HSE06 hybrid DFT run on InGaAl₆P₈ [Cm] finished: computed Eg (direct) = 2.395 eV
DFT (PBEsol) run on La4Zn3 [R-3] finished: near-Fermi-level density of states (DOS, window half-width ≈ 0.4 eV) = 1.103 states/eV per atom, Hill shear modulus = 16.09 GPa, aggregate Young's modulus Y (VRH) = 43.28 GPa, elastic stiffness c11 = 71.90 GPa, elastic stiffness c12 = 34.82 GPa, elastic stiffness c13 = 31.18 GPa
DFT (PBEsol) run on Lu₂WMo [P4mm], -3% biaxial strain in the (100) plane finished: near-Fermi-level density of states (DOS, window half-width ≈ 0.2 eV) = 0.830 states/eV per atom, avg. Fermi velocity vF = 3.502 10⁵ m/s, energy difference ΔE with respect to the unstrained lattice = 25.88 meV atom⁻¹, avg. in-plane stress (+ = tension) = -6.672 GPa
r2SCAN0 run on GaIn₅As₃Sb₃ [Pmm2], +1.2% uniaxial strain along [100] (remark: doubtful: the run may have ended in a false, metastable or unconverged electronic or spin state) finished: computed Eg (direct) = 0.262 eV
r2SCAN+D3(BJ) run on C₁₂H₈AgN₅O₃ [C2], at 2 GPa finished: d_max from H to its first coordination shell = 1.081 Å, (V − V0)/V0 = -9.467 %
DFT (PBEsol) run on U₄Te₃O₄ [I4/mmm], +3% uniaxial strain along [001] finished: mean strain normal to the load axis = -0.780 %
BEEF-vdW run on AuSnBi [I4mm] finished: near-Fermi-level density of states (DOS, window half-width ≈ 0.2 eV) = 0.441 states/eV per atom
mBJ run on Cs3Rb2AuSbAs [R3m] finished: me* = 0.64 m_0
DFT (PBEsol) run on Rb₂SeI₆ [Fm-3m] finished: me* = 0.19 m_0
AM05 run on CoNi₅ [P4/mmm], +0.5% biaxial strain in the (001) plane finished: near-Fermi-level density of states (DOS, window half-width ≈ 0.2 eV) = 1.421 states/eV per atom, spin polarization P close to the Fermi level = -76.11 %, maximum atom-resolved spin moment = 1.630 μB
DFT (PBEsol) run on PbMg₅Se₄Te₂ [P3m1] finished: me* = 0.85 m_0
DFT (PBEsol) run on Zr₈Co₂N [C2/m], +2.4% uniaxial strain along [010] finished: computed band gap Eg = 0.0 eV
HSE06 hybrid DFT run on BaSeF₆ [C2] finished: computed Eg (direct) = 5.824 eV, median optical excitation energy = 10.44 eV
r2SCAN+rVV10 run on Y₂NiO₄ [I4/mmm] finished: magnetic moment per atom = 0.0 μ_B/atom
DFT (PBEsol) run on BaCu₂InSe₃S [Cm], -4.5% uniaxial strain along [010] finished: near-Fermi-level density of states (DOS, window half-width ≈ 0.2 eV) = 0.384 states/eV per atom, energy difference ΔE with respect to the unstrained lattice = 10.57 meV atom⁻¹, applied uniaxial stress (σ > 0 for tension) = -3.026 GPa
rVV10 run on C6H6AlIO2 [P-1] finished: lowest optical-branch frequency at the BZ center (negative for an imaginary mode) = 42.41 cm-1